Simulation summary

1. the Σ17 (530)[001] symmetric tilt grain boundary in CsCl-type RhAl: r2SCAN meta-GGA (remark: not checked against measurements) interfacial work of separation 2.92 J/m2
2. θ-CuAl2(110)/Cl (3.3 nm⁻²)/θ-CuAl2(110) junction with Al termination below and Al2 termination above, bottom layer named first, in-plane close-packed directions parallel: DFT (PBEsol) (remark: the same calculation in r2SCAN missed its lab check; an idealized interface; the parted faces rebuild; a lower structure may exist) work of separation at the weakest cut 1.36 J/m2
3. Σ = 57 (558)/[1-10] symmetrical tilt boundary in BCC tantalum: RPBE (remark: not checked against measurements; may depend on the cell's size) interfacial work of separation 4.16 J/m2
4. the Σ89 (13 3 0)[001] symmetric tilt grain boundary in bcc W: r2SCAN meta-GGA (remark: not checked against measurements) interfacial work of separation 5.70 J/m2
5. Σ51 (551)[1-10] symmetric tilt grain boundary in fluorite NiSi2: r2SCAN meta-GGA (remark: not checked against measurements) interfacial work of separation 1.73 J/m2
6. (105)[010] STGB in C11b WSi2: r2SCAN meta-GGA (remark: not checked against measurements) interfacial work of separation 3.58 J/m2
7. Cu/F/Cu sandwich with fcc (111) leads and an F coverage of 7.5 atoms/nm², bottom-up stacking order, aligned close-packed rows, the two electrodes twinned with respect to each other: RPBE (remark: the same calculation in r2SCAN missed its lab check; an idealized interface; the parted faces rebuild) work of separation at the weakest cut 0.62 J/m2
8. (11-23) symmetric tilt boundary about the [1-100] axis in hexagonal close-packed Zr: RPBE (remark: not checked against measurements; a lower structure may exist; may depend on the cell's size; the boundary is a wide layer) interfacial work of separation 2.64 J/m2
9. the Σ7 (321)[-111] symmetric tilt grain boundary in fcc Rh: DFT (PBEsol) (remark: not checked against measurements) interfacial work of separation 4.34 J/m2
10. the hcp Ru(0001) / 7.3 N atoms per nm² / CsCl-type NiAl(110) junction, listed from the bottom up, matched at 13:7 surface cells, strained by up to 1.1%, close-packed rows parallel: r2SCAN meta-GGA (remark: this method missed its lab check; an idealized interface; the parted faces rebuild; a lower structure may exist) work of separation at the weakest cut 2.58 J/m2
11. Σ51 (117)[1-10] symmetric tilt grain boundary in rock-salt TiC: r2SCAN meta-GGA (remark: not checked against measurements) interfacial work of separation 2.55 J/m2
12. rock-salt TiN Σ3 (110)/(114)[1-10] asymmetric tilt grain boundary: DFT (PBEsol) (remark: not checked against measurements) interfacial work of separation 3.59 J/m2
13. (21-32) TB in h.c.p. Ru: DFT (PBEsol) (remark: not checked against measurements) interfacial work of separation 5.28 J/m2
14. Σ73 (11 -3 4)[11-2] symmetric tilt grain boundary in bcc Mo: r2SCAN meta-GGA (remark: not checked against measurements) interfacial work of separation 4.52 J/m2
15. monoclinic ZrO2 with a (-112) twin boundary: r2SCAN meta-GGA (remark: not checked against measurements; a lower structure may exist; may depend on the cell's size) interfacial work of separation 1.60 J/m2
16. the (221) twin boundary in monoclinic HfO2: DFT (PBEsol) (remark: not checked against measurements) interfacial work of separation 1.66 J/m2